First-principles data

Task: estimate the r2SCAN result for body-centered tetragonal indium metal (+3% axial strain along [001] at fixed cross-section).
Answer: density of states within about 0.2 eV of the Fermi level 0.409 states/eV per atom and mean Fermi velocity 16.16 10⁵ m/s

Q: What does r2SCAN give for Ag6ZnGa [P4/mmm]?
A: The density is 9.727 g/cm³ and the mean distance to the nearest neighbour is 2.846 Å.